We ran CCSD(T)//ωB97X-D3(BJ) on the polar dissociation of an isolated AlF2I molecule to AlFI⁺ and F⁻ by electron impact (remark: not checked against measurements) and found that its 0 K thermochemical threshold energy is 11.00 eV.
We ran HSE06 on Au on Zn's site in Zn2SnO4 (P4122) (on the 4c site with 4 O neighbours at a mean 1.99 Å, with the pure elements as reservoirs) (remark: not checked against measurements) and found that its ΔHf (EF = E_VBM + Eg/2) is 5.34 eV, its energetically most favorable charge state, Fermi level halfway between VBM and CBM is 0.00 e, its charge-state +3 formation energy (EF at the VB maximum) is 3.28 eV, its charge-state +1 formation energy (EF at the VB maximum) is 4.53 eV, its charge-state 0 formation energy (EF at the VB maximum) is 5.34 eV and its charge-state -1 formation energy (EF at the VB maximum) is 7.40 eV.